According to PBE0-D3(BJ), gaseous CaMe2 has a Ca-C distance (centre to ligand) of 2.380 Å, an intrinsic atomic orbital charge on the central Ca of 1.64 e and a Bader charge on the central Ca of 1.51 e.